Calculated properties

silanol-terminated SiO₂ (α-cristobalite, (101) face) with 4.9 single ≡Si–OH sites per nm², surface O atom (bonded to Si, and to Si of the adsorbate; 0.4 Å below the adsorbate-free surface's top heavy atom) beside the adsorbed product of the step O-SiMe3* + H → O-SiMe2(CH2)* + H2 (earlier: SiMe3(NMe2) binds at O-H and loses NMe2 as HNMe2), coverage 0.61 per nm² / r2SCAN+rVV10 (remark: the product may have lower forms) / bond length O-Si 1.60 Å / bond length O-Si (to the adsorbate) 1.65 Å